DFT results

With PBE+D3(BJ), we obtain for a freestanding sheet of tin disulfide (double layer, interlayer rotation 180°, S–S eclipsed across the interface) an EA of 5.3 eV.